compound & symmetry & case & functional & remark & result \\
\hline
NaBi2 & Fd-3m & Pb substituting for Bi, 1 in 16 & PBEsol+D3 & doubtful & density of electronic states g(E) within roughly 0.4 eV on either side of the Fermi level 0.305 states/eV per atom \\
AgRhF$_{4}$ & Cmmm, #65 & Pd at the Rh position (PdRh), 12.5% Pd & PBEsol+DMFT & - & max. long-lived d moment (PM state) 1.756 μB; largest instantaneous d-shell moment m$_{inst}$ 1.822 μB \\
IrPtSi & F-43m, #216 & neutral vacancy on the Pt sublattice (VPt), 48-atom cell, from the pure elements & LDA & doubtful: it includes the strain energy of another functional's geometry & formation energy E$_{f}$ 2.88 eV \\
PdTe2 & P-3m1 & B substituting for Te, 1 in 18 & SOGGA & doubtful: it includes the strain energy of another functional's geometry & ΔE$_{sub}$ 3.08 eV \\
FeCo$_{5}$Ni$_{2}$ & I4/mmm, #139 & (100) surface, 6.9 Å film & r²SCAN & - & net spin moment 1.75 Bohr magnetons per atom \\
Al$_{6}$P$_{2}$As$_{3}$Sb & Pmm2, #25 & - & PET-OMAD-S (machine-learned potential) & - & E$_{form}$ -0.41 eV per atom \\
Ag$_{4}$Cu & C2/m, #12 & - & PET-OMat-S (machine-learned potential) & - & V/N 16.6 Å³/atom \\
TiTe & P4/nmm & neutral Te vacancy, 32-atom cell & BEEF-vdW & - & density of electronic states g(E) within roughly 0.4 eV on either side of the Fermi level 0.798 states/eV per atom \\
InSn$_{2}$Sb & I-42d, #122 & (110) surface, 7.0 Å film & PBEsol & - & calculated E$_{gap}$ 0.00 eV \\
CaTiO$_{3}$ & Imma, #74 & N at the O position (NO) (4-fold site), 1 in 24 & HSE06 & - & calculated energy gap between occupied and unoccupied states 1.975 eV; M$_{tot}$ per cell 1 μB; largest local spin magnetic moment μ$_{spin}$ 0.663 μB \\
PdCu4Zn5 & - & (110) film, about 8 Å thick, with Mg for the outermost Zn & SG4 & - & WF 3.93 eV \\
TiV$_{2}$Mo & F-43m, #216 & - & TASK & - & density of electronic states g(E) within roughly 0.4 eV on either side of the Fermi level 1.520 states/eV per atom \\